Computed values

reaction intermediate for cleavage of the Mo–O bond in MoO$_{2}$(OH)-OMoO$_{2}$OH (MoO$_{3}$ cluster model) by HF in aqueous solution, no further explicit waters, etchant at 1 mol/L, a path on which the metal first binds the new group; at this point: with the bond whole and a new group other than water on the metal
functional: ωB97M-V/SMD//B3LYP-D4
Wiberg bond index (WBI) for the Mo-O bond to the departing group: 0.71
IAO charge on the central Mo atom: 1.98 e
charge of the departing O atom in the intrinsic atomic orbital basis: -0.79 e
Mo-F Wiberg bond order (new bond): 0.60